tetragonal strontium platinum gold silicide Sr2Pt3AuSi4 in P-4m2, Li replacing Au, on 1 of 4 sublattice sites | PBEsol | density of states within about 0.4 eV of the Fermi level 0.430 states/eV per atom
tetragonal RuCaBN in P4/nmm, O replacing N, on 1 of 8 sublattice sites | PBEsol | substitution energy -3.4 eV